DFT results

* Na2Al2SeS3 (C2, no. 5): r2SCAN shifted to the HSE06 gap refractive index at long wavelengths 2.02, electronic permittivity 4.08, refractive index at 589 nm 2.09, birefringence at long wavelengths 0.045, birefringence at 589 nm 0.049, Abbe number 22
* Rb2LiFeH6 (P-3m1): r2SCAN shifted to the HSE06 gap refractive index at long wavelengths 1.66, electronic permittivity 2.76, refractive index at 589 nm 1.69, birefringence at long wavelengths 0.040, birefringence at 589 nm 0.047, Abbe number 34
* K2Sr(SeO4)2 (R-3m): r2SCAN shifted to the HSE06 gap refractive index at long wavelengths 1.67, electronic permittivity 2.78, refractive index at 589 nm 1.68, birefringence at long wavelengths 0.003, birefringence at 589 nm 0.004, Abbe number 61
* C10H18Al2N2O12 (C2, no. 5): r2SCAN+rVV10 shifted to the HSE06 gap refractive index at long wavelengths 1.60, electronic permittivity 2.56, refractive index at 589 nm 1.61, birefringence at long wavelengths 0.029, birefringence at 589 nm 0.029, Abbe number 69
* K2PrBr5 (Pnma, no. 62): r2SCAN+rVV10 shifted to the HSE06 gap refractive index at long wavelengths 1.84, electronic permittivity 3.38, refractive index at 589 nm 1.88, birefringence at long wavelengths 0.016, birefringence at 589 nm 0.017, Abbe number 30
* LiPoO2Br (P2_1/m, no. 11): r2SCAN shifted to the HSE06 gap with spin–orbit coupling refractive index at long wavelengths 2.17, electronic permittivity 4.69, refractive index at 589 nm 2.27, birefringence at long wavelengths 0.131, birefringence at 589 nm 0.166, Abbe number 14
* Gd2TiMoO8 (I-4): r2SCAN shifted to the HSE06 gap refractive index at long wavelengths 2.17, electronic permittivity 4.73, refractive index at 589 nm 2.24, birefringence at long wavelengths 0.091, birefringence at 589 nm 0.103, Abbe number 25
* AcBeGeH (P3m1, no. 156): r2SCAN shifted to the HSE06 gap refractive index at long wavelengths 4.00, electronic permittivity 16.0, refractive index at 589 nm 4.86, birefringence at long wavelengths 0.011, birefringence at 589 nm 1.206, onset of direct absorption at 1 per μm 1.61 eV
* SrZrO3 (Cmcm, no. 63): r2SCAN shifted to the HSE06 gap refractive index at long wavelengths 1.98, electronic permittivity 3.94, refractive index at 589 nm 2.02, birefringence at long wavelengths 0.011, birefringence at 589 nm 0.011, Abbe number 37
* C2H7N4NaO2 (Pnma, no. 62): r2SCAN+rVV10 shifted to the HSE06 gap refractive index at long wavelengths 1.62, electronic permittivity 2.61, refractive index at 589 nm 1.63, birefringence at long wavelengths 0.193, birefringence at 589 nm 0.207, Abbe number 48
* AgTiO3 (P-1, no. 2): r2SCAN shifted to the HSE06 gap refractive index at long wavelengths 2.95, electronic permittivity 8.69, refractive index at 589 nm 2.52, birefringence at long wavelengths 0.954, birefringence at 589 nm 0.890, onset of direct absorption at 1 per μm 1.30 eV
* Cu2PdO4 (P-1): r2SCAN shifted to the HSE06 gap refractive index at long wavelengths 3.53, electronic permittivity 12.4, refractive index at 589 nm 4.77, birefringence at long wavelengths 0.220, birefringence at 589 nm 2.238, onset of direct absorption at 1 per μm 1.57 eV
* C14H8I2N4 (P2_1/c, no. 14): r2SCAN+rVV10 shifted to the HSE06 gap refractive index at long wavelengths 1.85, electronic permittivity 3.44, refractive index at 589 nm 1.92, birefringence at long wavelengths 0.408, birefringence at 589 nm 0.464, Abbe number 17
* K2UF6 (P-62m): r2SCAN+U shifted to the HSE06 gap refractive index at long wavelengths 1.53, electronic permittivity 2.35, refractive index at 589 nm 1.54, birefringence at long wavelengths 0.013, birefringence at 589 nm 0.014, Abbe number 70 [experiment: K2UF6 (phase not stated): refractive index 1.512 (at 589 nm, greatest principal value)]
* Zr2Ni2InBi (I-42d, no. 122): r2SCAN shifted to the HSE06 gap with spin–orbit coupling refractive index at long wavelengths 4.73, electronic permittivity 22.4, refractive index at 589 nm 4.60, birefringence at long wavelengths 0.004, birefringence at 589 nm 0.050, onset of direct absorption at 1 per μm 0.70 eV
* CaCdAsH (R-3m): r2SCAN shifted to the HSE06 gap refractive index at long wavelengths 2.87, electronic permittivity 8.26, refractive index at 589 nm 3.37, birefringence at long wavelengths 0.286, birefringence at 589 nm 0.550, onset of direct absorption at 1 per μm 1.93 eV
* Ag2HgBr3Cl (Cm, no. 8): r2SCAN+rVV10 shifted to the HSE06 gap refractive index at long wavelengths 2.19, electronic permittivity 4.81, refractive index at 589 nm 2.34, birefringence at long wavelengths 0.213, birefringence at 589 nm 0.295, onset of direct absorption at 1 per μm 2.59 eV
* K4V2O5S2 (C2/m, no. 12): r2SCAN shifted to the HSE06 gap refractive index at long wavelengths 1.92, electronic permittivity 3.68, refractive index at 589 nm 2.02, birefringence at long wavelengths 0.280, birefringence at 589 nm 0.395, Abbe number 9.9
* Ce4ZrO10 (R-3m, no. 166): r2SCAN shifted to the HSE06 gap refractive index at long wavelengths 2.37, electronic permittivity 5.62, refractive index at 589 nm 2.49, birefringence at long wavelengths 0.018, birefringence at 589 nm 0.026, Abbe number 14
* AuOsBr6 (C2/m, no. 12): r2SCAN+rVV10 shifted to the HSE06 gap refractive index at long wavelengths 2.82, electronic permittivity 7.92, refractive index at 589 nm 2.71, birefringence at long wavelengths 0.764, birefringence at 589 nm 1.374, onset of direct absorption at 1 per μm 1.32 eV
* C20H24N8O6S6 (P-1): r2SCAN+rVV10 shifted to the HSE06 gap refractive index at long wavelengths 2.04, electronic permittivity 4.14, refractive index at 589 nm 2.00, birefringence at long wavelengths 0.384, birefringence at 589 nm 0.873, onset of direct absorption at 1 per μm 0.87 eV
* plumboselite (Pb3O2(SeO3)) (Cmc21): r2SCAN+rVV10 shifted to the HSE06 gap refractive index at long wavelengths 2.24, electronic permittivity 5.00, refractive index at 589 nm 2.33, birefringence at long wavelengths 0.068, birefringence at 589 nm 0.075, Abbe number 17
* C2H6OS (P2_1/c, no. 14): r2SCAN+rVV10 shifted to the HSE06 gap refractive index at long wavelengths 1.62, electronic permittivity 2.64, refractive index at 589 nm 1.64, birefringence at long wavelengths 0.107, birefringence at 589 nm 0.113, Abbe number 51
* InGeF3 (P21/m): r2SCAN+rVV10 shifted to the HSE06 gap refractive index at long wavelengths 1.92, electronic permittivity 3.67, refractive index at 589 nm 2.00, birefringence at long wavelengths 0.058, birefringence at 589 nm 0.072, Abbe number 15
* LaCr2AmO6 (Pmc2_1, no. 26): r2SCAN+U shifted to the HSE06 gap refractive index at long wavelengths 2.17, electronic permittivity 4.70, refractive index at 589 nm 2.22, birefringence at long wavelengths 0.024, birefringence at 589 nm 0.039, Abbe number 24
* Eu2B5O9(OH)·H2O (P1, no. 1): r2SCAN shifted to the HSE06 gap refractive index at long wavelengths 1.66, electronic permittivity 2.76, refractive index at 589 nm 1.68, birefringence at long wavelengths 0.031, birefringence at 589 nm 0.031, Abbe number 40
* Sr8AuSb5 (I-4, no. 82): r2SCAN shifted to the HSE06 gap with spin–orbit coupling refractive index at long wavelengths 3.22, electronic permittivity 10.4, refractive index at 589 nm 3.35, birefringence at long wavelengths 0.133, birefringence at 589 nm 0.258, onset of direct absorption at 1 per μm 1.08 eV
* K3SrMn2Cl9 (P-3m1, no. 164): r2SCAN+U+rVV10 shifted to the HSE06 gap refractive index at long wavelengths 1.67, electronic permittivity 2.77, refractive index at 589 nm 1.69, birefringence at long wavelengths 0.009, birefringence at 589 nm 0.009, Abbe number 40
* UOS (P2_13, no. 198): r2SCAN shifted to the HSE06 gap refractive index at long wavelengths 2.63, electronic permittivity 6.92, refractive index at 589 nm 3.00, onset of direct absorption at 1 per μm 2.35 eV, calculated onset above band gap 0.00 eV, onset of direct absorption at 10 per μm 2.44 eV
* PbLa2S4 (I-42d): r2SCAN shifted to the HSE06 gap refractive index at long wavelengths 2.82, electronic permittivity 7.94, refractive index at 589 nm 3.06, birefringence at long wavelengths 0.041, birefringence at 589 nm 0.065, Abbe number 9.5
* Tl4HgCl4 (I4/m, no. 87): r2SCAN shifted to the HSE06 gap with spin–orbit coupling refractive index at long wavelengths 2.25, electronic permittivity 5.04, refractive index at 589 nm 2.47, birefringence at long wavelengths 0.207, birefringence at 589 nm 0.335, onset of direct absorption at 1 per μm 2.55 eV
* C20H24CdCl2N4O10 (P-1, no. 2): r2SCAN+rVV10 shifted to the HSE06 gap refractive index at long wavelengths 1.82, electronic permittivity 3.31, refractive index at 589 nm 1.94, birefringence at long wavelengths 0.527, birefringence at 589 nm 0.776, onset of direct absorption at 1 per μm 2.79 eV